G₀W₀@r²SCAN + r²SCAN relaxation energies gives interstitial N in rhombohedral YOF (R-3m) (remark: a lower state may be missing; an unsure finite-size correction; the carriers may be the host's own; a charge may not be stable; the host's gap may be too narrow; not converged with the cell's size; not checked against measurements) a trap level Et − Ev (+3/+2) of 1.07 eV. G₀W₀@r²SCAN + r²SCAN+rVV10 relaxation energies predicts that interstitial Ru in 2H-WS2 (P63/mmc) (remark: a lower state may be missing; less sure for a partly filled d or f shell; a charge may not be stable; not converged with the cell's size; not checked against measurements) has a trap level Et − Ev (−1/−2) of 1.41 eV. r2SCAN predicts that the Va_Ga–H_i pair in indium gallium zinc oxide (P2/m, monoclinic) (with its cations ordered, net spin 1 μB at charge -1 and 0 μB at charge -2) (remark: one charge is never the lowest (negative U); this method missed its lab check) has a trap level Et − Ev (−1/−2) of 0.71 eV and a trap depth Ec − Et (−1/−2) of 1.08 eV. DD-r²SCAN gives vanadium (V, which isn't a vacancy) on C's site in C (Fd-3m) (in its lowest form at each charge) a trap level Et − Ev (0/−1) of 3.07 eV, a pressure coefficient of the (0/-1) charge transition level with respect to the valence band edge of 3 meV/GPa and a pressure dependence of the (0/-1) level depth below EC, d(EC − ET)/dP of 2 meV/GPa.